SevenNet-0 (machine-learned potential) gives Mg2MnB6 (#12) a min. optical phonon freq. at Γ (imag. as negative) of 170.4 cm⁻¹.

PET-OMat-S (machine-learned potential) predicts that FeMoSi2 (#4) has a min. optical phonon freq. at Γ (imag. as negative) of 138.9 cm⁻¹.

LDA gives Zr2N2ClBr (#160) a min. optical phonon freq. at Γ (imag. as negative) of 100.1 cm⁻¹.

MACE-MPA-0 (machine-learned potential) gives InGaAl2Sb4 (Cm) a min. optical phonon freq. at Γ (imag. as negative) of 43.28 cm⁻¹.